- Na2LiCe3S6 in #12: r²SCAN shifted to the HSE06 gap onset of direct absorption at 1 per μm 2.86 eV, computed onset above band gap 0.02 eV, onset of direct absorption at 10 per μm 5.24 eV, direct absorption at 589 nm 0.00 per μm, efficiency of an ideal solar cell 0.5 μm thick by direct absorption 5.7 %
- Rb2RuO2F4 in #12: r²SCAN shifted to the HSE06 gap onset of direct absorption at 1 per μm 3.27 eV, computed onset above band gap 0.15 eV, onset of direct absorption at 10 per μm 4.91 eV, direct absorption at 589 nm 0.00 per μm, efficiency of an ideal solar cell 0.5 μm thick by direct absorption 1.6 %
- C8H24InPSi2 in #2: r²SCAN+rVV10 shifted to the HSE06 gap onset of direct absorption at 1 per μm 5.10 eV, computed onset above band gap 0.07 eV, onset of direct absorption at 10 per μm 5.62 eV, direct absorption at 589 nm 0.00 per μm, efficiency of an ideal solar cell 0.5 μm thick by direct absorption 0.0 %
- Cs2Li2CeO4 in C2/m: r²SCAN shifted to the HSE06 gap onset of direct absorption at 1 per μm 4.32 eV, computed onset above band gap 0.23 eV, onset of direct absorption at 10 per μm 4.56 eV, direct absorption at 589 nm 0.00 per μm, efficiency of an ideal solar cell 0.5 μm thick by direct absorption 0.0 %
- TlPb2BrCl4 in #12: r²SCAN+rVV10 shifted to the HSE06 gap onset of direct absorption at 1 per μm 4.02 eV, computed onset above band gap 0.33 eV, onset of direct absorption at 10 per μm 4.34 eV, direct absorption at 589 nm 0.00 per μm, efficiency of an ideal solar cell 0.5 μm thick by direct absorption 0.2 %
- LiPuClF4 in C2/m: r²SCAN shifted to the HSE06 gap onset of direct absorption at 1 per μm 2.87 eV, computed onset above band gap 0.02 eV, onset of direct absorption at 10 per μm 3.19 eV, direct absorption at 589 nm 0.00 per μm, efficiency of an ideal solar cell 0.5 μm thick by direct absorption 5.9 %
- SrCa2(TeO3)3 in #4: r²SCAN shifted to the HSE06 gap onset of direct absorption at 1 per μm 4.82 eV, computed onset above band gap 0.21 eV, onset of direct absorption at 10 per μm 4.99 eV, direct absorption at 589 nm 0.00 per μm, efficiency of an ideal solar cell 0.5 μm thick by direct absorption 0.0 %
- Na3Eu(PO4)2 in #12: r²SCAN shifted to the HSE06 gap onset of direct absorption at 1 per μm 2.96 eV, computed onset above band gap 0.10 eV, onset of direct absorption at 10 per μm 3.48 eV, direct absorption at 589 nm 0.00 per μm, efficiency of an ideal solar cell 0.5 μm thick by direct absorption 4.8 %
- Na2LaYS4 in #10: r²SCAN shifted to the HSE06 gap onset of direct absorption at 1 per μm 3.75 eV, computed onset above band gap 0.45 eV, onset of direct absorption at 10 per μm 3.92 eV, direct absorption at 589 nm 0.00 per μm, efficiency of an ideal solar cell 0.5 μm thick by direct absorption 0.4 %
- K3UF7 in I41/a: r²SCAN+U shifted to the HSE06 gap onset of direct absorption at 1 per μm 6.70 eV, computed onset above band gap 2.93 eV, onset of direct absorption at 10 per μm 6.95 eV, direct absorption at 589 nm 0.00 per μm, efficiency of an ideal solar cell 0.5 μm thick by direct absorption 0.0 %
- NaSrYCl6 in #163: r²SCAN+rVV10 shifted to the HSE06 gap onset of direct absorption at 1 per μm 6.52 eV, computed onset above band gap 0.26 eV, onset of direct absorption at 10 per μm 6.64 eV, direct absorption at 589 nm 0.00 per μm, efficiency of an ideal solar cell 0.5 μm thick by direct absorption 0.0 %
- C7H5AgN4 in #14: r²SCAN+rVV10 shifted to the HSE06 gap onset of direct absorption at 1 per μm 4.45 eV, computed onset above band gap 0.23 eV, onset of direct absorption at 10 per μm 4.59 eV, direct absorption at 589 nm 0.00 per μm, efficiency of an ideal solar cell 0.5 μm thick by direct absorption 0.0 %
- C12H32Er2O22 in #2: r²SCAN+rVV10 shifted to the HSE06 gap (remark: 4f levels left out) onset of direct absorption at 1 per μm 7.16 eV, computed onset above band gap 0.18 eV, onset of direct absorption at 10 per μm 7.51 eV, direct absorption at 589 nm 0.00 per μm, efficiency of an ideal solar cell 0.5 μm thick by direct absorption 0.0 %
- NaLiCdBr4 in Imma: r²SCAN+rVV10 shifted to the HSE06 gap onset of direct absorption at 1 per μm 4.31 eV, computed onset above band gap 0.20 eV, onset of direct absorption at 10 per μm 5.29 eV, direct absorption at 589 nm 0.00 per μm, efficiency of an ideal solar cell 0.5 μm thick by direct absorption 0.0 %
- Sr4Y3F17 in #1: r²SCAN shifted to the HSE06 gap onset of direct absorption at 1 per μm 9.43 eV, computed onset above band gap 0.68 eV, onset of direct absorption at 10 per μm 10.48 eV, direct absorption at 589 nm 0.00 per μm, efficiency of an ideal solar cell 0.5 μm thick by direct absorption 0.0 %
- C16H12Cl2O3 in #9: r²SCAN+rVV10 shifted to the HSE06 gap onset of direct absorption at 1 per μm 4.26 eV, computed onset above band gap 0.21 eV, onset of direct absorption at 10 per μm 4.64 eV, direct absorption at 589 nm 0.00 per μm, efficiency of an ideal solar cell 0.5 μm thick by direct absorption 0.0 %
- Na3Mg2NpO6 in #12: r²SCAN shifted to the HSE06 gap onset of direct absorption at 1 per μm 3.23 eV, computed onset above band gap 0.14 eV, onset of direct absorption at 10 per μm 5.81 eV, direct absorption at 589 nm 0.00 per μm, efficiency of an ideal solar cell 0.5 μm thick by direct absorption 1.4 %
- C4H5BrN2S in #29: r²SCAN+rVV10 shifted to the HSE06 gap onset of direct absorption at 1 per μm 3.19 eV, computed onset above band gap 0.06 eV, onset of direct absorption at 10 per μm 3.22 eV, direct absorption at 589 nm 0.00 per μm, efficiency of an ideal solar cell 0.5 μm thick by direct absorption 2.8 %
- BaCuHgF6 in #5: r²SCAN shifted to the HSE06 gap onset of direct absorption at 1 per μm 5.77 eV, computed onset above band gap 1.00 eV, onset of direct absorption at 10 per μm 6.69 eV, direct absorption at 589 nm 0.00 per μm, efficiency of an ideal solar cell 0.5 μm thick by direct absorption 0.0 %
- RbNa2I3 in #71: r²SCAN+rVV10 shifted to the HSE06 gap onset of direct absorption at 1 per μm 4.63 eV, computed onset above band gap 0.19 eV, onset of direct absorption at 10 per μm 5.37 eV, direct absorption at 589 nm 0.00 per μm, efficiency of an ideal solar cell 0.5 μm thick by direct absorption 0.0 %
- BaCrF4 in #12: r²SCAN+U shifted to the HSE06 gap onset of direct absorption at 1 per μm 4.93 eV, computed onset above band gap 0.66 eV, onset of direct absorption at 10 per μm 6.56 eV, direct absorption at 589 nm 0.00 per μm, efficiency of an ideal solar cell 0.5 μm thick by direct absorption 0.0 %
- cesium tetrachlorochromate(II) in #64: r²SCAN+U+rVV10 shifted to the HSE06 gap onset of direct absorption at 1 per μm 3.22 eV, computed onset above band gap 0.08 eV, onset of direct absorption at 10 per μm 3.22 eV, direct absorption at 589 nm 0.00 per μm, efficiency of an ideal solar cell 0.5 μm thick by direct absorption 2.6 %
- Bi2O2(SO3) in #1: r²SCAN shifted to the HSE06 gap onset of direct absorption at 1 per μm 3.82 eV, computed onset above band gap 0.61 eV, onset of direct absorption at 10 per μm 4.36 eV, direct absorption at 589 nm 0.00 per μm, efficiency of an ideal solar cell 0.5 μm thick by direct absorption 0.2 %
- C22H12MnO8 in #2: r²SCAN+rVV10 shifted to the HSE06 gap onset of direct absorption at 1 per μm 4.28 eV, computed onset above band gap 1.04 eV, onset of direct absorption at 10 per μm 4.35 eV, direct absorption at 589 nm 0.00 per μm, efficiency of an ideal solar cell 0.5 μm thick by direct absorption 1.0 %
- Sr2PbMnCl8 in #10: r²SCAN+U+rVV10 shifted to the HSE06 gap onset of direct absorption at 1 per μm 4.92 eV, computed onset above band gap 0.11 eV, onset of direct absorption at 10 per μm 5.10 eV, direct absorption at 589 nm 0.00 per μm, efficiency of an ideal solar cell 0.5 μm thick by direct absorption 0.0 %
- GaSbO4 in I41md: r²SCAN shifted to the HSE06 gap onset of direct absorption at 1 per μm 3.50 eV, computed onset above band gap 0.66 eV, onset of direct absorption at 10 per μm 5.21 eV, direct absorption at 589 nm 0.00 per μm, efficiency of an ideal solar cell 0.5 μm thick by direct absorption 1.1 %
- SbNH3F6 in C2/c: r²SCAN+rVV10 shifted to the HSE06 gap onset of direct absorption at 1 per μm 7.69 eV, computed onset above band gap 0.21 eV, onset of direct absorption at 10 per μm 8.07 eV, direct absorption at 589 nm 0.00 per μm, efficiency of an ideal solar cell 0.5 μm thick by direct absorption 0.0 %
- Cs3InI4 in Cmmm: r²SCAN+rVV10 shifted to the HSE06 gap onset of direct absorption at 1 per μm 3.79 eV, computed onset above band gap 0.12 eV, onset of direct absorption at 10 per μm 4.22 eV, direct absorption at 589 nm 0.00 per μm, efficiency of an ideal solar cell 0.5 μm thick by direct absorption 0.3 %
- ilmenite-type manganese metagermanate in #148: r²SCAN+U shifted to the HSE06 gap onset of direct absorption at 1 per μm 4.23 eV, computed onset above band gap 0.67 eV, onset of direct absorption at 10 per μm 5.58 eV, direct absorption at 589 nm 0.00 per μm, efficiency of an ideal solar cell 0.5 μm thick by direct absorption 0.2 %
- Fr2RbPdF6 in #139: r²SCAN shifted to the HSE06 gap onset of direct absorption at 1 per μm 3.44 eV, computed onset above band gap 0.51 eV, onset of direct absorption at 10 per μm 3.48 eV, direct absorption at 589 nm 0.00 per μm, efficiency of an ideal solar cell 0.5 μm thick by direct absorption 0.6 %
- C14H15N3O5S2 in #1: r²SCAN+rVV10 shifted to the HSE06 gap onset of direct absorption at 1 per μm 3.20 eV, computed onset above band gap 0.28 eV, onset of direct absorption at 10 per μm 4.27 eV, direct absorption at 589 nm 0.00 per μm, efficiency of an ideal solar cell 0.5 μm thick by direct absorption 2.1 %
- NaSi2O4(OH)·H2O in #43: r²SCAN shifted to the HSE06 gap onset of direct absorption at 1 per μm 7.20 eV, computed onset above band gap 0.22 eV, onset of direct absorption at 10 per μm 8.73 eV, direct absorption at 589 nm 0.00 per μm, efficiency of an ideal solar cell 0.5 μm thick by direct absorption 0.0 %